DFT results

orthorhombic ScTaCo2Bi2(100) surface (Pmn21, #31), slab thickness = 4.3 Å by PBEsol (remark: doubtful: the gap is so narrow that the bands may be crossed or inverted) -> calculated bandgap 0.13 eV
orthorhombic Ti4Hf2Ir4Co2Al3Ga (Fmm2, #42) by r2SCAN -> calculated bandgap 0.00 eV
hexagonal V4GaGeC2(11-20) surface (P-6m2, #187), slab thickness = 4.4 Å by HSE12 -> calculated bandgap 0.00 eV
tetragonal BaAu2BiSb(100) surface (P4/nmm, #129), slab thickness = 9.9 Å by PBEsol -> calculated bandgap 0.00 eV
orthorhombic InS (Pnnm) by PBE0-1/3 -> calculated bandgap 2.72 eV [lab value: band gap 2.07 eV (orthorhombic, 4.2 K)]
InGaBi2, (110)-oriented slab, thickness ≈ 13 Å, indices referred to the ordered cell by WC -> calculated bandgap 0.00 eV
trigonal Ti6In2O(10-10) surface (P-3m1, #164), slab thickness = 10.2 Å by HSE06 -> calculated bandgap 0.00 eV
Mg6Y2Zr (P6/mmm), (10-10) surface, 7.7 Å film by HSE12s -> calculated bandgap 0.00 eV
hexagonal FePt3(10-11) surface (P63/mmc, #194), slab thickness = 9.7 Å by HSE06 -> calculated bandgap 0.00 eV
Ni5Zn2As (I4/mmm), (100) surface, 3.6 Å film by r2SCAN+rVV10 -> calculated bandgap 0.00 eV
monoclinic Nb2WMo6(100) surface (C2/m, #12), slab thickness = 18.2 Å by HSEsol -> calculated bandgap 0.00 eV
tetragonal VCr2 (I4/mmm, #139) by HISS -> calculated bandgap 0.00 eV